{"formula": "Tl₂Cu₂NpS₄", "sg": "No. 12", "xc": "r²SCAN", "remark": "without LO-TO splitting", "highest Γ-point phonon frequency [cm⁻¹]": 301}